Si(100)-(2×1), with one OH and one H on each dimer, and every OH on the same side of the row, surface Si atom (bonded to O and 2 Si, and to C of the adsorbate; 1.4 Å below the adsorbate-free surface's top heavy atom) beside reacted NiCp2 (inserted into a surface Si-Si bond), coverage 0.85 per nm² by HSE06 ΔSCF on r2SCAN+rVV10 geometries (remark: its lab check passed, but had no case like this; the surface is metastable, as it has a lower form; other products may be lower) → Si 2p3/2 BE (vs. E_vac of the adsorbate-free surface, one-point calibration to experiment) 104.73 eV, Si 2p3/2 CLS relative to the substrate component 1.04 eV